Computed values

compound; symmetry; theory; result
CaAu2(SO4)4; C2/m; r2SCAN; "ratio of bulk to shear moduli (K/G) 1.57; longitudinal sound velocity 3.60 km s⁻¹; S-wave velocity V_S 2.11 km s⁻¹; average sound velocity 2.34 km s⁻¹; Θ_D 287 K; minimum lattice contribution to the thermal conductivity 0.74 W/m·K"
Ni₂GaO₂(BO₃) ludwigite; -; HSE06; "maximum magnitude of the atomic-sphere moment μ(Ni) 1.71 Bohr magnetons; maximum magnitude of the atomic-sphere moment μ(O) 0.12 Bohr magnetons"
Zr₂PdGa₃; P6₃/mmc; r2SCAN; "average QTAIM charge of Zr 1.20 e; average QTAIM charge of Pd -1.15 e; average QTAIM charge of Ga -0.42 e"
Au₂InSb; Pm; r2SCAN; "interband ε_2 at 0.5 eV 76; interband ε_2 at 0.75 eV 74; interband ε_2 at 1 eV 62; interband ε_2 at 1.25 eV 44; interband ε_2 at 1.5 eV 42; interband ε_2 at 2 eV 19"